crystal; symmetry; case; functional; remark; substitution energy [eV]
Ga₅AlN₅As; No. 8; C atom occupying a N lattice site (site 3 of 5), 1/15 substitution; HSE06; doubtful; 1.60
InGa₆P₇; No. 1; Ge atom occupying a Ga lattice site (site 2 of 3), 1/12 substitution; BLYP+D3(BJ); doubtful: it includes the strain energy of another functional's geometry; 1.73
stannite copper zinc tin selenide; -; Si atom occupying a Se lattice site, 1/16 substitution; PBEsol; -; 2.05
SnGeTe₃; -; In atom occupying a Ge lattice site in a sheet, 1/6 substitution; MS1; doubtful: it includes the strain energy of another functional's geometry; 0.05
MgScGa₆; No. 123; Ge atom occupying a Ga lattice site (site 1 of 2), 1/24 substitution; PBEsol; doubtful; 0.09
D022 niobium trialuminide; -; Pt atom occupying a Nb lattice site, 1/9 substitution; SCAN+rVV10; doubtful: it includes the strain energy of another functional's geometry; 0.08
rock-salt hafnium monocarbide; -; Re atom occupying a Hf lattice site, 1/16 substitution; r²SCAN; -; 3.51
La₂IrPt₃Ga₄; No. 21; Pb atom occupying a Ga lattice site (site 2 of 3), 1/12 substitution; PBEsol; -; 1.25
MoCu; No. 123; vanadium atom occupying a Mo lattice site, 1/16 substitution; PBEsol; -; -0.28
Sc₃NiGa₃Ge₂; No. 157; Pb atom occupying a Ge lattice site, 1/6 substitution; PET-OMat-S (machine-learned potential); -; 1.52
In₆Ga₂As₅Sb₃; No. 6; Te atom occupying a Sb lattice site (next to 1 Ga and 3 In), 1/6 substitution; PBEsol; doubtful; -0.16
Pb₅Sn₂Se₂Te₅; No. 8; Ga atom occupying a Pb lattice site (site 5 of 5), 1/15 substitution; LDA; doubtful: it includes the strain energy of another functional's geometry; 0.57
Cr3Si-type V₃Ni; -; Cd atom occupying a Ni lattice site, 1/8 substitution; SevenNet-0 (machine-learned potential); -; 2.35
CaLaRu₂Sn₂; No. 99; Ga atom occupying a Sn lattice site (site 2 of 2), 1/8 substitution; PBEsol; -; 0.15
hexagonal barium titanium oxide; No. 194; S atom occupying an O lattice site (site 1 of 2), 1/18 substitution; PBEsol; -; 3.46
Pt3Ni2CuAl6; P2/m; Fe substituting for Ni, 1 in 4; r²SCAN; doubtful: it includes the strain energy of another functional's geometry; 0.69
Pd₇AlGe₂; No. 139; As atom occupying a Ge lattice site, 1/6 substitution; r²SCAN; -; 0.21
Ba₂YPd₃Sb₄; No. 21; Pt atom occupying a Pd lattice site (4-fold site), 1/9 substitution; SevenNet-l3i5 (machine-learned potential); -; 0.04
Sc₃HfPd₄; No. 166; Nb atom occupying a Hf lattice site, 1/4 substitution; PBEsol; -; 1.42
Y2PdGa; Fm-3m; La substituting for Y, 1 in 16; SG4; doubtful: it includes the strain energy of another functional's geometry; 0.43
kesterite copper zinc tin sulfide; -; Y atom occupying a Sn lattice site, 1/4 substitution; PBEsol; -; -2.80
In₂Ga₃Al₃P₈; No. 6; Si atom occupying an Al lattice site (site 2 of 3), 1/6 substitution; HSE06; doubtful: it includes the strain energy of another functional's geometry; 2.24
Ti4Mo3Al9; P4/mmm; V substituting for Ti (site 2 of 3), 1 in 8; r²SCAN; -; 0.43
SnGe2Si3N8; R-3m; P substituting for N (next to 1 Ge and 3 Si), 1 in 16; AM05; doubtful: it includes the strain energy of another functional's geometry; 2.77
Pb5Sn2Se7; C2/m; N substituting for Se (site 4 of 4), 1 in 14; r²SCAN; -; 3.51
Cu₃Sn; No. 194; Ta atom occupying a Cu lattice site, 1/18 substitution; r²SCAN; doubtful; 1.29
AgNCO; No. 11; Mg atom occupying an Ag lattice site, 1/8 substitution; LDA; doubtful: it includes the strain energy of another functional's geometry; -2.25
15R-SiC; R3m; W substituting for Si (site 4 of 5), 1 in 35; OFR2; doubtful: it includes the strain energy of another functional's geometry; 4.35
Mo₃Al₈; No. 12; Au atom occupying an Al lattice site (site 4 of 4), 1/24 substitution; HSE06; -; 2.02
A15 trichromium silicide; -; Ag atom occupying a Cr lattice site, 1/24 substitution; MACE-MPA-0 (machine-learned potential); -; 3.04
ZrSnS₂Te₂; -; Sb atom occupying a S lattice site (next to 2 Sn and 1 Zr) in a sheet, 1/12 substitution; r²SCAN; -; 1.69
K2CuNiF6; I4/mmm; Ba substituting for K, 1 in 6; vdW-DF; doubtful: it includes the strain energy of another functional's geometry; -3.73